Calculated properties

compound  system  functional  remark  result
reaction Rh(C2H4)2(Cp)* → Rh(C2H4)2* + (Cp)* on Rh(211) precovered with 7.9 NH per nm²  lateral cell area: 1.78 nm²  optB88-vdW//rev-vdW-DF2  the same calculation in rev-vdW-DF2 missed its lab check on clean surfaces' barriers  Ea from the adsorbed reactant 1.09 eV
the reaction Mo((CH3)3CN)2(N(CH3)2)2* → Mo((CH3)3CN)2(CH3NCH2)(N(CH3)2)* + H* on Mo(321) precovered with 5.4 CH3 per nm²  1.67 nm² cell  rev-vdW-DF2  this method missed its lab check on clean surfaces' barriers; the layer rearranges into a higher form than its reference, and a lower one may exist; an adsorbed state may be short-lived; the barrier may be far too high, as the path may not begin at the reactant's lowest pose; the search may have missed a lower arrangement of the layer  Ea from the adsorbed reactant 1.11 eV
reaction SiN(CH3)2* → N(CH3)2* + Si* on Ni/Si-terminated NiSi(010) (axes b < a < c)  -  RPBE//rev-vdW-DF2  -  Ea from the adsorbed reactant 0.14 eV
reaction RuCp2* → Ru(Cp)* + (Cp)* on Ru(10-15) precovered with 8.9 O per nm²  lateral cell area: 1.69 nm²  optB88-vdW//rev-vdW-DF2  the same calculation in rev-vdW-DF2 missed its lab check on clean surfaces' barriers; the layer rearranges into a higher form than its reference, and a lower one may exist; an adsorbate's ring lies on the surface, and has nearly left its metal; the layer has a lower arrangement that the search missed; the search may have missed a lower arrangement of the layer  Ea from the adsorbed reactant 0.40 eV
decomposition of surface-bound NH3 to surface-bound NH2 and hydrogen adatom on Ir(100)  -  RPBE//rev-vdW-DF2  -  Ea from the adsorbed reactant 1.21 eV; Ea,app (from the gas-phase reactant) 0.35 eV
reaction Cu(hfac)2* → Cu(hfac)* + hfac* on Al-terminated θ-CuAl2(001) precovered with 10.9 H per nm²  1.83 nm² cell, hfac: hexafluoroacetylacetonate  r2SCAN+rVV10//rev-vdW-DF2  the same calculation in rev-vdW-DF2 missed its lab check on clean surfaces' barriers; the surface itself rearranges; the layer rearranges into a higher form than its reference, and a lower one may exist; it may split as it lands; the saddle has no imaginary mode on a rigid slab  Ea from the adsorbed reactant 0.11 eV
reaction Ru(C6H6)(chd)* → Ru(cyclo[CCHCHCHCHCH])(chd)* + H* on Al/Ru-terminated RuAl(110)  chd: 1,3-cyclohexadiene  RPBE//rev-vdW-DF2  the reactant is unbound in this method, so this means little  Ea from the adsorbed reactant 0.43 eV
the reaction N2H4* → NH2NH* + H* on Pt(111)  -  RPBE//rev-vdW-DF2  -  Ea from the adsorbed reactant 1.05 eV; Ea,app (from the gas-phase reactant) 0.28 eV
HfNF2* dissociation to HfF2* and N* on HfN(100) with mixed Hf/N termination  -  r2SCAN+rVV10//rev-vdW-DF2  the same calculation in rev-vdW-DF2 missed its lab check; the saddle has no imaginary mode on a rigid slab; a much lower path may exist  Ea from the adsorbed reactant 2.95 eV
the reaction SiCl4* → SiCl3* + Cl* on Si-terminated tetragonal MoSi2(112) precovered with 3.6 (Cp) per nm²  1.65 nm² cell  RPBE//rev-vdW-DF2  the barrier may be too high, as the path starts above the reactants' lowest state; the layer rearranges into a higher form than its reference, and a lower one may exist; the search may have missed a lower arrangement of the layer; the saddle is mainly another motion than the bond's breaking; the reactant is unbound in this method, so this means little  Ea from the adsorbed reactant 4.30 eV
the reaction Co(acac)2* → Co(acac)* + acac* on Si-terminated CoSi2(111) precovered with 4.7 I per nm²  1.49 nm² cell, acac: acetylacetonate  optB88-vdW//rev-vdW-DF2  the same calculation in rev-vdW-DF2 missed its lab check on clean surfaces' barriers; getting through the layer probably has a higher barrier  Ea from the adsorbed reactant 0.16 eV; Ea,app (from the gas-phase reactant) -1.02 eV
the reaction Zr(CH3)I3* → ZrI3* + CH3* on Al-terminated D023-ZrAl3(110)  -  optB88-vdW//rev-vdW-DF2  the same calculation in rev-vdW-DF2 missed its lab check  Ea from the adsorbed reactant 0.56 eV